First-principles data

β-Si3N4(0001) slab covered with 6.0 F/nm² and 6.0 NH/nm², etch step (*N)2(*NH)SiF + HF(g) + H2O(g) → (*N)(*NH)SiF2 + *NH + H2O(g) (HF breaking the Si-N back bond (to *N), with H2O as the proton's relay), 1.50 nm² cell / RPBE//r2SCAN+rVV10 (remark: not checked against measurements; a better way to the gas may need less) / desorption energy of the gas-phase product 0.05 eV
AlN(10-10), outermost Al atoms each bonded to one NH2, outermost N atoms each bonded to one H, reaction N-H* + AlHMe2 → N-AlMe2* + H2 (first ligand exchange), 0.93 nm² cell / HSE06-D3(BJ)//r2SCAN+rVV10 (remark: not checked against measurements; includes a rearrangement after desorption) / desorption energy of the gaseous product -1.12 eV
amorphous SiO2 with 4.1 OH per nm², etch step (*O)2SiF2 + HF(g) + NH3(g) → (*O)SiF3 + *OH + NH3(g) (HF breaking the Si-O back bond, with NH3 as the proton's relay), at a site where one Si atom starts bonded to F at 1.58, F at 1.58, O at 1.59, O at 1.61 Å, 1.45 nm² cell / HSE06-D3(BJ)//r2SCAN+rVV10 (remark: not checked against measurements; a better way to the gas may need less; one patch of a glass that a learned potential made; one site of one small amorphous model; the product is barely a minimum; the reference surface relaxed to a lower form; the surface is metastable, as it has a lower form) / product desorption energy 0.81 eV
bare InP(110) slab, etch step *In + *PH2 + HF(g) → *In-F + PH3(g) (HF turning PH2 into PH3; once the site has reacted with 2 HF), 1.47 nm² cell / RPBE//r2SCAN+rVV10 (remark: not checked against measurements; a better way to the gas may need less) / desorption energy of the gas-phase product 0.57 eV
bare (0001) face of hexagonal-phase La2O3, etch step *OH + *OH → *O + H2O(g) (H2O forming from OH and a neighbouring OH; once the site has reacted with 2 HCl), 1.20 nm² cell / r2SCAN+rVV10 (remark: not checked against measurements; other bonds change too) / desorption energy of the gas-phase product 0.74 eV
InF3 surface with (01-12) orientation, ligand transfer F* + BBr3 → Br* + BFBr2, which hands Br to a top In atom (originally bonded to 6 F), 1.17 nm² cell / RPBE//r2SCAN+rVV10 (remark: not checked against measurements; includes a rearrangement after desorption) / product desorption energy -0.53 eV
(110) surface of silicon with every outermost atom terminated by a single fluorine atom, etch step (*Si)(*SiF)2SiF + H2O(g) → (*Si)(*SiF)2Si(OH) + HF(g) (H2O replacing F), 1.25 nm² cell / HSE06-D3(BJ)//r2SCAN+rVV10 with a CCSD(T) cluster correction (remark: not checked against measurements; includes a rearrangement after desorption) / desorption energy of the gas-phase product -0.33 eV
MgCl2 surface with (10-14) orientation, ligand transfer Cl* + Si(CH3)3(NMe2) → NMe2* + SiCl(CH3)3, which hands NMe2 to a top Mg atom (originally bonded to 5 Cl), 1.56 nm² cell / HSE06-D3(BJ)//r2SCAN+rVV10 (remark: not checked against measurements; includes a rearrangement after desorption) / product desorption energy -0.55 eV
CuCl surface with (110) orientation, ligand transfer Cl* + BBr3 → Br* + BClBr2, which hands Br to a top Cu atom (originally bonded to 3 Cl), 1.60 nm² cell / ωB97M-V//r2SCAN+rVV10 (remark: not checked against measurements; includes a rearrangement after desorption; the ligand ends on another atom; the whole slab distorted, so it may not be the real surface) / product desorption energy -0.36 eV
hydroxylated monoclinic ZrO2(-111), with 4.5 bridging OH per nm², reaction O-H* + (O)2Zr(NEtMe)2* → (O)3Zr(NEtMe)* + HNEtMe (later ligand exchange; following O-H* + Zr(NEtMe)4 → O-Zr(NEtMe)3* + HNEtMe and then O-H* + O-Zr(NEtMe)3* → (O)2Zr(NEtMe)2* + HNEtMe; the grafted Zr is bonded to four O of the surface), 1.33 nm² cell / rev-vdW-DF2//r2SCAN+rVV10 (remark: not checked against measurements; may be largely strain) / desorption energy of the gas-phase product 1.43 eV
amorphous Si2N2O with 1.7 NH2, 3.4 OH and 3.4 NH per nm², etch step (*N)(*O)2SiF + HF(g) + H2O(g) → (*N)(*O)SiF2 + *OH + H2O(g) (HF breaking the Si-O back bond, with H2O as the proton's relay), at the Si that starts bonded to F at 1.59, O at 1.62, O at 1.62 and N at 1.70 Å, whose 1.62 Å bond breaks, 1.18 nm² cell / HSE06-D3(BJ)//r2SCAN+rVV10 (remark: not checked against measurements; a better way to the gas may need less; its edge-sharing tetrahedra may be unusually reactive; one patch of a glass that a learned potential made; one site of one small amorphous model; the surface is metastable, as it has a lower form) / desorption energy of the gas-phase product 0.60 eV
bare (001) surface of monoclinic WO3, etch step *OH + *OH → *O + H2O(g) (H2O forming from OH and a neighbouring OH; once the site has reacted with 2 HBr), 1.08 nm² cell / r2SCAN+rVV10 (remark: not checked against measurements) / product desorption energy 0.85 eV